First-principles data

Q: What does optB88-vdW//rev-vdW-DF2 give for the reaction star-C4* → CCC* + C* on Ir(111) (star-C4: three bare carbon atoms around a fourth) (remark: not checked against measurements)?
A: The reaction energy (each species adsorbed separately) is -0.31 eV.

Task: estimate the r2SCAN on r2SCAN+rVV10 geometries result for intact adsorbed Zr(NMe2)4 on bare Rh(111) (coverage 1.01 per nm²).
Answer: work function with the adsorbate 3.35 eV

Q: What does rev-vdW-DF2 give for atomic Mo adsorbed on Mo(110) precovered with 8.0 O per nm² (1.12 nm² cell)?
A: The net Bader charge on the adsorbate is 0.50 e, the work function change on adsorption is -0.53 eV and the highest harmonic wavenumber of the adsorbate is 235 cm-1.

Task: estimate the ωB97M-V//ωB97X-D3(BJ) result for gaseous GeCl3.
Answer: ground-state spin multiplicity 2